Computed values

TaNiCo4 (space group F-43m)
functional: r2SCAN
remark: without LO-TO splitting
top optical phonon: 394 cm-1

MgCsN3O6 (space group R3)
functional: r2SCAN
remark: without LO-TO splitting
top optical phonon: 1422 cm-1

Al4P3As (space group P-4m2), +2% equibiaxial strain in (001), other strain components zero
functional: GFN1-xTB (tight binding)
remark: without LO-TO splitting
top optical phonon: 395 cm-1

SnGe (space group C2/m), at 2 GPa
functional: PET-OMat-S (machine-learned potential)
remark: without LO-TO splitting
top optical phonon: 263 cm-1